DFT results

formula & symmetry & case & method & cleavage energy [J/m2] \\
\hline
CaZnAsCl & R-3m, No. 166 & nanosheet, 1 layer & PET-OMAD-S+D3(BJ) (machine-learned potential) & 0.4 \\
CoTeI & C2/m & sheet, 3 layers & rVV10 & 0.4 \\